Computed values

Task: estimate the HSE12s result for WZrS$_2$Se$_2$ in #156 (under biaxial strain of +0.8% in the (0001) plane).
Answer: near-Fermi-level density of states (DOS, window half-width ≈ 0.2 eV) 0.215 states/eV per atom

Task: estimate the r²SCAN+SOC result for TiGa$_2$Al$_3$ in #115.
Answer: formation energy -0.24 eV/atom

Task: estimate the MACE-MPA-0 (machine-learned potential) result for GeSiCSn in #156 (5 GPa).
Answer: atomic volume 17.9 Å3/atom

Q: What does r²SCAN give for Pb$_3$SnTe$_4$ in #123?
A: The lattice constant a is 4.595 Å, the length of lattice vector c is 12.99 Å, the ρ is 7.569 g/cm^3 and the mean distance to the closest neighbouring atom is 3.227 Å.